Simulation summary

Compound & Space group & Method & Magnetic moment [μB per atom] \\
\hline
CaSe$_2$Y & No. 166 & r²SCAN & 0.00 \\